reaction Rh(EtCp)(chd)* → Rh(EtCp)* + chd* on Rh(111) precovered with 5.7 NH per nm², 1.57 nm² cell, chd: 1,3-cyclohexadiene; r2SCAN+rVV10//rev-vdW-DF2 (remark: the same calculation in rev-vdW-DF2 missed its lab check on clean surfaces' barriers; the path may rise further; a lower path may have been missed; only an estimate, as no saddle converged; the slab's lower magnetic state isn't used); activation energy from the adsorbed reactant: 1.65 eV; transition-state energy relative to the gas-phase reactant: 0.41 eV
(CH₃)₃CNH₂* → CH₃C(CH₂)(CH₃)NH₂* + H* on Mo(110) already carrying 5.3 × 10¹⁴ Br adatoms/cm², in-plane cell area 1.12 nm²; optB88-vdW//rev-vdW-DF2 (remark: the same calculation in rev-vdW-DF2 missed its lab check on clean surfaces' barriers; the layer rearranges into a higher form than its reference, and a lower one may exist); activation energy from the adsorbed reactant: 0.94 eV; transition-state energy relative to that on the clean surface, both referenced to the gas phase: 0.55 eV